| Crystal | Case | Theory | Shortest Mg–N bond length, q = -1 [angstrom] | Mg dopant offset from the lattice site at q = -1 [angstrom] | Shortest Mg–N bond length, q = -2 [angstrom] | Mg dopant offset from the lattice site at q = -2 [angstrom] |
|---|---|---|---|---|---|---|
| α-Si₃N₄ | Mg atom occupying a Si lattice site, on the 6c site with 4 N neighbours at a mean 1.73 Å | HSE | 1.90 | 0.06 | 1.92 | 0.04 |